Q: What does r²SCAN give for SrSc2S4 [P2/m]?
A: The ρ is 3.01 g/cm3 and the atomization energy per atom is 5.37 eV per atom.